Calculated properties

Compound & Symmetry & Functional & Result \\
\hline
In₂WO₇ & P-1 & r²SCAN+rVV10 & density ρ 7.00 g cm⁻³; energy relative to competing phases 32 meV atom⁻¹; cohesive energy Ec 5.24 eV atom⁻¹ \\
In3F5 & Pm & r²SCAN+rVV10 & density ρ 5.37 g cm⁻³; energy relative to competing phases 6 meV atom⁻¹; cohesive energy Ec 3.91 eV atom⁻¹ \\
AlTiSe₃ & P2₁/m & r²SCAN+rVV10 & density ρ 4.52 g cm⁻³ \\
Mg3Mn2N4 & Pmmn & DFT (r2SCAN) & density ρ 4.22 g cm⁻³; energy relative to competing phases 32 meV atom⁻¹; cohesive energy Ec 4.22 eV atom⁻¹; DOS at EF 0.06 per eV per atom \\
ZnGeC & P1 & DFT (r2SCAN) & density ρ 5.06 g cm⁻³; energy relative to competing phases 55 meV atom⁻¹ \\
Li₇SbS₂ & Imm2 & r²SCAN+rVV10 & density ρ 2.36 g cm⁻³; energy relative to competing phases 93 meV atom⁻¹; cohesive energy Ec 3.14 eV atom⁻¹ \\
Mg₃TiSe₅ & P-3m1 & r²SCAN+rVV10 & density ρ 4.52 g cm⁻³; energy relative to competing phases 61 meV atom⁻¹; cohesive energy Ec 4.01 eV atom⁻¹; DOS at EF 0.10 per eV per atom \\
Sn₂BiF & P-62c & r²SCAN+rVV10 & density ρ 6.54 g cm⁻³; energy relative to competing phases 168 meV atom⁻¹; cohesive energy Ec 3.34 eV atom⁻¹ \\
Ni₉Ge & P4/mmm & DFT (r2SCAN) & density ρ 9.29 g cm⁻³; energy relative to competing phases 17 meV atom⁻¹; cohesive energy Ec 4.66 eV atom⁻¹; DOS at EF 1.06 per eV per atom \\
Fe₂GeO₅ & Cc & DFT (r2SCAN) & density ρ 5.44 g cm⁻³; cohesive energy Ec 5.11 eV atom⁻¹ \\
Cs₄MnCl₆ & P4/mnc & r²SCAN+U+rVV10 & density ρ 3.41 g cm⁻³; energy relative to competing phases 52 meV atom⁻¹ \\
Mn₂Ni₃Ga & P6₃/mmc & DFT (r2SCAN) & density ρ 7.87 g cm⁻³; energy relative to competing phases 65 meV atom⁻¹; cohesive energy Ec 4.17 eV atom⁻¹; DOS at EF 0.61 per eV per atom \\